Calculated properties

compound & system & theory & remark & isotropic component of the ¹⁷O hyperfine tensor [MHz] & principal value of A(¹⁷O) with the smallest magnitude [MHz] & ¹⁷O hyperfine tensor eigenvalue of second-largest magnitude [MHz] & oxygen-17 principal hyperfine parameter A of largest magnitude [MHz] \\
\hline
amorphous InGaZnO$_{4}$ cooled from the melt at 3 K/ps & O atom (neighbours Ga at 1.91 Å (which has 3 O), Ga at 1.99 Å (5 O), Zn at 2.04 Å (4 O), Zn at 2.09 Å (4 O); 2.94 Å from the defect) at an O vacancy (charge +1; the missing O was bonded to 2 Ga and 1 Zn; nearest metals Ga at 1.8 Å, Zn at 2.0 Å, Ga at 2.6 Å, Ga at 3.0 Å and Zn at 3.5 Å) & r²SCAN & not checked against measurements; a learned potential made the glass; this form is never the stable one in HSE06 & -47.5 & -39.1 & -39.3 & -64.2 \\